Computed values

crystal; symmetry; system; functional; remark; strain energy [meV atom⁻¹]
theta-Al₂O₃; C2/m, monoclinic; +3.6% strain along the [100] axis, no transverse cell relaxation; HSE06 hybrid DFT; doubtful: two programs disagree under PBEsol; 10.34